First-principles data

With HSE06, we obtain for Cr substituting for Al in 2H-aluminum nitride (charge +1, spin 1, about C3v symmetry, nucleus: N with 1 Cr at 1.89 Å and 3 Al at 1.93 Å, 1.89 Å from the atom with the most spin) an isotropic hyperfine parameter A<sub>iso</sub> of ¹⁴N of -3.80 MHz, a ¹⁴N dipolar HFCC A<sub>dip</sub> (A∥ = A<sub>iso</sub> + 2A_dip) of -1.20 MHz, a ¹⁴N nuclear quadrupole coupling constant of 0.86 MHz, a η<sub>EFG</sub> of 0.00, a ∫(ρ↑ − ρ↓) dV over the atom's Voronoi cell of -0.006 electrons and a s-orbital spin population in the atom's PAW sphere of -0.003 electrons.
Calculations on a surface O atom (bonded to H and Ge, and to Al of the adsorbate; level with the adsorbate-free surface's top heavy atom) beside the adsorbed product of the step O-H* + AlMe3 → O-AlMe2* + CH4 on Ge(100)-(2×1), with one OH and one H on each dimer, and every OH on the same side of the row (coverage 0.78 per nm²) with r2SCAN ΔSCF on r2SCAN+rVV10 geometries (remark: its lab check passed, but had no case like this; the product may have lower forms) yield a binding energy E<sub>b</sub> of the oxygen 1s level with respect to the vacuum level of the surface without adsorbates (calibrated to one measured line) of 537.26 eV.
Calculations on inward hopping of H at the Pd (111) facet (10.1 hydrogen adatoms per square nanometer (6 per cell), all left on the surface but the most weakly bound, which moves from its best buried site no deeper than 2.15 Å to its best site 2.15 to 4.3 Å deep) with rev-vdW-DF2 (remark: not checked against measurements) yield an overall electronic energy barrier (w/o ZPVE) of 0.24 eV, a barrier zero-point correction ΔZPE of 0.07 eV and a prefactor of the rate constant at 300 °C of 5.5e+12 s⁻¹.
Calculations on O trapped at a vacancy of N in AlNTi<sub>2</sub> (P6<sub>3</sub>/mmc, no. 194) (O neighboring 6 Ti, incl. N vacancy formation, μ_O from H<sub>2</sub>O with H<sub>2</sub> as product, μ_N from pure N) with PBEsol on rescaled r2SCAN geometries (remark: not checked against measurements) yield a heat of solution without zero-point correction of 1.54 eV and a heat of solution with the ZPE correction calculated in r2SCAN of 1.32 eV.
Calculations on gaseous SiH2Me2 (name: dimethylsilane) with G0W0@ωB97X-D3(BJ)//ωB97X-D3(BJ) yield an electron binding energy of occupied level 1, numbered downward from the highest with degenerate levels taken together of 11.4 eV, an electron binding energy of occupied level 2, numbered downward from the highest with degenerate levels taken together of 11.7 eV, an electron binding energy of occupied level 3, numbered downward from the highest with degenerate levels taken together of 11.9 eV, an electron binding energy of occupied level 4, numbered downward from the highest with degenerate levels taken together of 14.2 eV, an electron binding energy of occupied level 5, numbered downward from the highest with degenerate levels taken together of 14.7 eV and an electron binding energy of occupied level 6, numbered downward from the highest with degenerate levels taken together of 17.0 eV.
With HISS + transition-state theory with r2SCAN prefactors, we obtain for Cl on O's site in amorphous In-Ga oxide (In:Ga = 2:1) (mean over sites) (remark: a learned potential made the glass; not checked against measurements; a lower hop is often missed; one hop doesn't show how mobile it is) a log10 of the lowest-barrier hop rate per second, charge +1, Cl moving to another site, at 100 °C of -10.7, a log10 of the lowest-barrier hop rate per second, charge +1, Cl moving to another site, at 250 °C of -4.0 and a log10 of the lowest-barrier hop rate per second, charge +1, Cl moving to another site, at 400 °C of -0.2.
With r2SCAN, we obtain for substitutional hafnium on an zirconium site in a-Ru<sub>50</sub>Zr<sub>50</sub> (sample mean, one value per site) (remark: not checked against measurements; a learned potential made the glass; only 1 site gave a value) a substitutional formation energy referenced to bulk Hf and bulk Zr of -0.04 eV.
Calculations on an O atom (bonded to C and Si; one of 3 alike) of intact adsorbed (3-aminopropyl)triethoxysilane on bare (111)-oriented copper surface (coverage = 0.67/nm2) with RPBE ΔSCF on r2SCAN+rVV10 geometries (remark: its lab check passed, but had no case like this; the hole is probably overscreened in this small cell) yield an O 1s core-level binding energy relative to E<sub>F</sub> (calibrated against one experimental peak) of 532.23 eV.
With HSE06, we obtain for W on Hf's site next to Y on Hf's site in monoclinic HfO2 (P21/c) (in its lowest form at each charge) (remark: the supercell may bias an open shell's anisotropy; not checked against measurements) a ΔE<sub>f</sub> (q = 0) at a hydrostatic volume change ΔV/V<sub>0</sub> = -1.5% of 37 meV, a ΔE<sub>f</sub> (q = 0) at a hydrostatic volume change ΔV/V<sub>0</sub> = +1.5% of -39 meV, a formation enthalpy change of the defect in charge state 0 with -2% equibiaxial strain in the (001) plane of 35 meV, a formation enthalpy change of the defect in charge state 0 with +2% equibiaxial strain in the (001) plane of -73 meV, a change in defect formation energy at -1% strain under uniaxial stress along [100], charge state 0 of 13 meV and a change in defect formation energy at +1% strain under uniaxial stress along [100], charge state 0 of -15 meV.
With RPBE, we obtain for interstitial N at the coincidence interface of Al3Sc(111) with N-terminated wurtzite AlN(000-1) (one solute per 1.16 nm² of interface, lattice-matched at 4:13 surface cells with a 13.9° twist, mismatch strain of 3.2% and 3.2% taken up by AlN) (remark: not checked against measurements; an idealized interface, with no sites tried inside the AlN) an E<sub>seg</sub>,min (bulk interstitial reference in Al<sub>3</sub>Sc, negative = bound) of -1.42 eV.
With RPBE ΔSCF on r2SCAN+rVV10 geometries, we obtain for an F atom (bonded to C, and to Ti of the surface) of intact adsorbed CF3 on bare TiN(100) surface (coverage = 0.86/nm2) (remark: not checked against measurements) a F 1s BE shift (after adding the work function of the surface without adsorbates, reference: F attached to H in HF vapor) of -5.50 eV.
With DD-PBE0, we obtain for H interstitial in amorphous In-Sn-Zn-O (In:Sn:Zn = 4:1:1) (remark: a learned potential made the glass; not checked against measurements; some of its traps are shallow in r2SCAN, and may ionise in a larger cell) a std. dev. of the charge-state transition level ε(+1/-1) over sites of 0.25 eV and a standard deviation of the (+1/-1) charge transition level over sites, after any downhill hop in each charge state of 0.26 eV.
With r2SCAN, we obtain for Zr diffusing interstitially in rutile tin dioxide (P4<sub>2</sub>/mnm, no. 136) (path: the lowest for long-range travel along one line, charge +4) (remark: not checked against measurements) a migration barrier of 1.29 eV, a volume of migration, defined as +∂E<sub>m</sub>/∂p of 1.6 Å³, a strain derivative of the migration barrier for biaxial strain in the (001) plane (tensile positive) of -136 meV/% and a slope of the hopping barrier versus tensile strain for uniaxial loading along [100] of -27 meV/%.
Calculations on Be on Ga's site next to Sn on Ga's site in beta-Ga2O3 (C2/m) (charge +1, spin 1/2, on the Ga site with 4 O at a mean 1.84 Å and the Ga site with 6 O at a mean 2.00 Å, about Cs symmetry, nucleus: Sn with 6 O at 2.02 to 2.09 Å, part of the defect, 3.58 Å from the atom with the most spin) with PBEsol on HSE06 geometries (remark: the isotropic part lacks core polarization) yield an isotropic ¹¹⁹Sn hyperfine coupling constant A<sub>iso</sub> of 4.35 MHz and an anisotropic ¹¹⁹Sn hyperfine coupling constant b (A∥ = a + 2b) of -0.58 MHz.
Calculations on the reaction SiH2Cl2 → SiH2Cl* + Cl* (dissociative adsorption) on bare α-Al2O3(0001) (1.37 nm² cell) with r2SCAN+rVV10 yield a d_Si–O (newly formed bond, final state) of 1.65 Å and a d_Cl–Al (newly formed bond, final state) of 2.13 Å.
With HSE06, we obtain for the F-vacancy pair (F<sub>O</sub>–Vac<sub>Ge</sub>) in quartz-type germanium dioxide (charge 0, spin 1/2, about C1 symmetry, nucleus: O with 1 Ge at 1.77 Å, with the most spin) a smallest-magnitude principal value of the ¹⁷O hyperfine tensor of 99.7 MHz, an intermediate-magnitude principal value of the ¹⁷O hyperfine tensor of 103 MHz, a ¹⁷O principal hyperfine coupling constant (largest in magnitude) of -313 MHz and a core-polarization contribution to the ¹⁷O isotropic hyperfine coupling constant of 118 MHz.
Calculations on Ag diffusing by the vacancy mechanism in niobium disilicide (NbSi<sub>2</sub>) (P6<sub>2</sub>22, no. 180) (substitutional on the Nb site, paired with V_Nb) with r2SCAN yield a Q<sub>Bader</sub>(Ag), lowest-energy state of -0.23 e, a m_Ag, lowest-energy state of 0 μ_B, a defect-induced volume change upon relaxation, lowest-energy state of -1.7 Å³, a shortest Ag–Si interatomic distance in the most stable configuration of 2.63 Å and a shortest Ag–Nb interatomic distance in the most stable configuration of 3.21 Å.
With HSE06 on r2SCAN geometries, we obtain for an O atom (bonded to 2 In, 1 Ga and 1 Zn; 2.83 Å from the defect) at interstitial H (charge -1; as H on metal; nearest metals Zn at 1.6 Å, Zn at 1.8 Å, In at 2.6 Å, Ga at 3.1 Å and Ga at 3.4 Å) in a-InGaZnO (In:Ga:Zn = 2:3:1) (remark: such values missed their lab check; a learned potential made the glass; usually not the lowest form at this charge; includes a lasting rearrangement of the glass) a ¹⁷O quadrupolar coupling constant C_Q of -1.95 MHz.
With ωB97M-V/SMD//B3LYP-D4, we obtain for Ti–O bond cleavage in Ti(OH)F<sub>2</sub>-OTi(OH)<sub>3</sub> (a cluster model of TiO<sub>2</sub>) by F⁻ in aqueous solution (explicit solvation by 3 further H2O, 1 mol dm⁻³ etchant, mechanism in which the metal first coordinates the new ligand) (remark: this method missed its lab check; the change with temperature is unreliable; the metal has fewer neighbors than in many solids, so may react far more easily than its film; the metal may hold too few waters; ωB97M-V's barriers on metals are below measured ones; forms with a further bridge, which can be much lower, were left out) an activation free energy at 80 °C (largest rise from the reactants or any earlier minimum) of 42.4 kJ/mol and a log10(k<sub>Eyring</sub>/s⁻¹) per bond at 80 °C with 1 mol/L etchant of 6.6.
With r2SCAN, we obtain for a V_O+NH defect near the interface of a HfO<sub>2</sub> layer on Si(001) (0.3 Å from the upper (001) face of Si, interface 1, into amorphous HfO<sub>2</sub>) (remark: one site in one model; one charge is only metastable; the passivant doesn't stay bonded at the defect; the same calculation in HSE06 missed its lab check) an E<sub>t</sub> − E<sub>v</sub> (0/-2), Si of 1.22 eV.
With r2SCAN ΔSCF on r2SCAN+rVV10 geometries, we obtain for a surface O atom (bonded to 2 La, and to Si of the adsorbate; accepting an H bond from O; level with the adsorbate-free surface's top heavy atom) beside the adsorbed product of the step O-H* + SiH3(NiPr2) → O-SiH3* + HNiPr2 on hydroxylated hexagonal La<sub>2</sub>O<sub>3</sub>(0001) (10.0 OH/nm²) (coverage = 0.83/nm2) (remark: its lab check passed, but had no case like this; one of several forms of this termination; the surface is metastable, as it has a lower form; the substrate's O line converged slowly; the product may have lower forms; a little less sure, as it converged slowly) a XPS chemical shift of O 1s from the substrate component of 2.11 eV and a final-state contribution to the O 1s core-level shift relative to the substrate peak of 1.10 eV.
With r2SCAN, we obtain for an O atom (bonded to 3 In; 3.67 Å from the defect) at an O vacancy holding one H (charge -1; as H on metal; the missing O was bonded to 3 In and 1 Zn; nearest metals In at 2.0 Å, In at 2.0 Å, Zn at 2.3 Å, In at 2.7 Å and Zn at 3.2 Å) in amorphous In-Ga-Zn oxide (In:Ga:Zn = 4:2:3) (remark: such values missed their lab check; a learned potential made the glass; it may ionize in a larger cell; metals trap two of the electrons, and in HSE06 such forms are almost never as stable as charge +1) a ¹⁷O quadrupolar coupling constant C_Q of 4.11 MHz and a quadrupolar asymmetry of 0.86.
Calculations on a free-standing 0.56 nm diameter [110] nanowire of osmium monosilicide (OsSi) (Pm-3m, no. 221) (8-atom Os<sub>4</sub>Si<sub>4</sub> repeat unit, axial transport at 300 K) with RPBE on rescaled r2SCAN geometries (remark: not checked against measurements) yield a ballistic conductance at E − E<sub>F</sub> = -0.2 eV of 2.60 G₀, a ballistic conductance at E − E<sub>F</sub> = -0.1 eV of 3.41 G₀, a ballistic conductance at E − E<sub>F</sub> = +0.1 eV of 2.82 G₀ and a ballistic conductance at E − E<sub>F</sub> = +0.2 eV of 2.62 G₀.
With r2SCAN, we obtain for a Ga atom (bonded to 4 O; 3.49 Å from the defect) at an O vacancy (charge +2; the missing O was bonded to 2 Ga and 1 Zn; nearest metals Ga at 2.7 Å, Ga at 3.2 Å, Ga at 3.3 Å, Zn at 3.4 Å and Ga at 3.5 Å) in amorphous Ga-Zn-O with Ga:Zn = 1:1 (remark: not checked against measurements; a learned potential made the glass; includes a lasting rearrangement of the glass; without the cell's charged background, about 0.2 eV higher per unit of positive charge; with the core hole its sign may differ) an initial-state contribution to the Ga 1s binding energy shift from the average over Ga atoms in the defect-free film of -0.23 eV and an initial-state Ga 1s core-level binding energy shift relative to the same atom in the defect-free structure of -0.22 eV.